Simulation summary

C$_{16}$H$_{14}$Ag$_{2}$CuN$_{6}$ (C2/c)
functional: r²SCAN+rVV10 shifted to the HSE06 gap
long-wavelength limit of the optical refractive index n$_{∞}$: 1.73
optical dielectric constant: 3.01
real refractive index (589 nm): 1.77
static electronic birefringence: 0.213
optical birefringence at 589 nm: 0.242
ν$_{d}$: 26

magnesium sulfite (R$\bar{3}$)
functional: r²SCAN shifted to the HSE06 gap
long-wavelength limit of the optical refractive index n$_{∞}$: 1.70
optical dielectric constant: 2.89
real refractive index (589 nm): 1.72
static electronic birefringence: 0.005
optical birefringence at 589 nm: 0.006
ν$_{d}$: 55

KAlSnS$_{4}$ (I$\bar{4}$)
functional: r²SCAN+rVV10 shifted to the HSE06 gap
long-wavelength limit of the optical refractive index n$_{∞}$: 2.10
optical dielectric constant: 4.43
real refractive index (589 nm): 2.20
static electronic birefringence: 0.104
optical birefringence at 589 nm: 0.115
ν$_{d}$: 16

elpasolite Cs$_{2}$NaSmCl$_{6}$
functional: r²SCAN+rVV10 shifted to the HSE06 gap
remark: 4f levels left out
long-wavelength limit of the optical refractive index n$_{∞}$: 1.67
optical dielectric constant: 2.81
real refractive index (589 nm): 1.70
ν$_{d}$: 44
direct absorption onset at α = 1 μm⁻¹: 6.56 eV
theoretical absorption onset relative to the band gap: 0.16 eV

Ag$_{2}$RuO$_{4}$ (Pnma)
functional: r²SCAN shifted to the HSE06 gap
long-wavelength limit of the optical refractive index n$_{∞}$: 2.83
optical dielectric constant: 8.01
real refractive index (589 nm): 3.47
static electronic birefringence: 0.214
optical birefringence at 589 nm: 0.475
direct absorption onset at α = 1 μm⁻¹: 1.77 eV

Y(OH)$_{2}$F (P2$_{1}$/m)
functional: r²SCAN shifted to the HSE06 gap
long-wavelength limit of the optical refractive index n$_{∞}$: 1.66
optical dielectric constant: 2.76
real refractive index (589 nm): 1.68
static electronic birefringence: 0.011
optical birefringence at 589 nm: 0.012
ν$_{d}$: 70

Mg$_{6}$PdO$_{8}$ (Fm$\bar{3}$m)
functional: r²SCAN shifted to the HSE06 gap
long-wavelength limit of the optical refractive index n$_{∞}$: 1.92
optical dielectric constant: 3.70
real refractive index (589 nm): 1.98
ν$_{d}$: 24
direct absorption onset at α = 1 μm⁻¹: 4.38 eV
theoretical absorption onset relative to the band gap: 0.42 eV

silver antimony sulfide (Pnma)
functional: r²SCAN shifted to the HSE06 gap
long-wavelength limit of the optical refractive index n$_{∞}$: 3.02
optical dielectric constant: 9.11
real refractive index (589 nm): 3.63
static electronic birefringence: 0.326
optical birefringence at 589 nm: 0.638
direct absorption onset at α = 1 μm⁻¹: 2.12 eV
lab value: AgSbS2 (miargyrite, C2/c): size of the birefringence 0.45 (at 589 nm)